First-principles data

bare ruthenium(0001), reaction Ru(tmm)(CO)3 → C7H5O3Ru* + H* (by C-H scission; Ru(tmm)(CO)3 = tricarbonyl(trimethylenemethane)ruthenium) at a full inhibitor layer of acetic acid (bound by AcOH → C2H3O2* + ½ H2; 7.6 per nm²), 1.57 nm² cell, gas at 10 Pa by transition-state theory on r2SCAN+rVV10 (remark: not checked against measurements; from a constrained structure, not a true saddle; the inhibitors move aside, over an unknown barrier; with estimated vibrations) => log10 of the forward prefactor in s⁻¹ at 250 °C, with the adsorbed state as the initial state 12.5, log10 of the rate constant from the adsorbed state in s⁻¹ at 250 °C -39.0
bare molybdenum(110), reaction Ru(EtCp)2 → Ru(EtCp)* + EtCp* (Ru(EtCp)2 = bis(ethylcyclopentadienyl)ruthenium) at a full inhibitor layer of bis(dimethylamino)dimethylsilane (bound by SiMe2(NMe2)2 → SiC6H17N2* + ½ H2; 2.0 per nm²), 1.54 nm² cell, gas at 10 Pa by transition-state theory on r2SCAN+rVV10 (remark: not checked against measurements; from a constrained structure, not a true saddle; the inhibitors move aside, over an unknown barrier; with estimated vibrations) => log10 of the forward prefactor in s⁻¹ at 250 °C, with the adsorbed state as the initial state 12.9, log10 of the rate constant from the adsorbed state in s⁻¹ at 250 °C 2.3
amorphous SiO2 with 4.1 OH/nm², reaction [C4H12NSi]* + Mo(PhEt)2 → [C4H12NSi]Mo(PhEt)* + PhEt (Mo(PhEt)2 = bis(ethylbenzene)molybdenum) at a full inhibitor layer of bis(dimethylamino)dimethylsilane (bound by SiMe2(NMe2)2 + H* → SiC4H12N* + C2H7N; 2.1 per nm²), less one molecule per cell,, 1.45 nm² cell, gas at 10 Pa by transition-state theory on r2SCAN+rVV10 (remark: not checked against measurements; a lower path may exist; from a constrained structure, not a true saddle; one patch of a glass that a learned potential made; the reference layer relaxed to a lower form; the slab has a lower form; with estimated vibrations) => log10 of the forward prefactor in s⁻¹ at 250 °C, with the adsorbed state as the initial state 12.7, log10 of the rate constant from the adsorbed state in s⁻¹ at 250 °C -12.0
amorphous HfO2 with 6.7 OH per nm², carrying the product of MoF6 → MoF5* + F* (with one of the surface's O pulled off it and onto the Mo in the product's settled form), reaction MoOF5* + H2 → MoHF5(OH)*, 1.19 nm² cell, gas at 10 Pa by transition-state theory on r2SCAN+rVV10 (remark: not checked against measurements; one patch of a glass that a learned potential made; the precursor's own reaction is doubtful; with estimated vibrations) => log10 of the forward prefactor in s⁻¹ at 250 °C, with the adsorbed state as the initial state 11.9, log10 of the rate constant from the adsorbed state in s⁻¹ at 250 °C -6.9
amorphous Al2O3 with 7.2 OH/nm², reaction O-[C3H9Si]* + AlMe3 → O-AlMe2* + [C3H9Si]Me (AlMe3 = trimethylaluminium) at a full inhibitor layer of (dimethylamino)trimethylsilane (bound by SiMe3(NMe2) + H* → SiC3H9* + C2H7N; 2.7 per nm²), 1.11 nm² cell, gas at 10 Pa by transition-state theory on r2SCAN+rVV10 (remark: not checked against measurements; one patch of a glass that a learned potential made; the slab has a lower form; with estimated vibrations) => log10 of the forward prefactor in s⁻¹ at 250 °C, with the adsorbed state as the initial state 13.1, log10 of the rate constant from the adsorbed state in s⁻¹ at 250 °C -1.0
bare tungsten(110), reaction HfCp(OMe)3 → Hf(C5H5)(OMe)2* + OMe* (HfCp(OMe)3 = (cyclopentadienyl)trimethoxohafnium) at a full inhibitor layer of acetylacetone (enol) (bound by Hacac → C5H7O2* + ½ H2; 2.7 per nm²), 1.48 nm² cell, gas at 10 Pa by transition-state theory on r2SCAN+rVV10 (remark: not checked against measurements; with estimated vibrations) => log10 of the forward prefactor in s⁻¹ at 250 °C, with the adsorbed state as the initial state 8.2, log10 of the rate constant from the adsorbed state in s⁻¹ at 250 °C -14.1
bare Cu(111), reaction Ru(dmbd)(CO)3 → Ru(dmbd)(CO)2* + CO* (Ru(dmbd)(CO)3 = tricarbonyl(2,3-dimethylbutadiene)ruthenium) at a full inhibitor layer of ethanol (bound by EtOH → C2H5O* + ½ H2; 4.7 per nm²), less one molecule per cell,, 1.48 nm² cell, gas at 10 Pa by transition-state theory on r2SCAN+rVV10 (remark: not checked against measurements; an unconfirmed saddle; the inhibitors move aside, over an unknown barrier; the top may be a constrained point on the way into the layer; with estimated vibrations) => log10 of the forward prefactor in s⁻¹ at 250 °C, with the adsorbed state as the initial state 11.1, log10 of the rate constant from the adsorbed state in s⁻¹ at 250 °C 5.9
clean TiN(100), reaction HfCl4 → HfCl4* (between the inhibitors) at a full inhibitor layer of butanal (bound by butanal → C4H7O* + ½ H2; 5.6 per nm²), less one molecule per cell,, 1.78 nm² cell, gas at 10 Pa by transition-state theory on r2SCAN+rVV10 (remark: not checked against measurements; from a constrained structure, not a true saddle; the top may be a constrained point on the way into the layer; with estimated vibrations) => log10 of the forward prefactor in s⁻¹ at 250 °C, with the adsorbed state as the initial state 12.1, log10 of the rate constant from the adsorbed state in s⁻¹ at 250 °C 10.4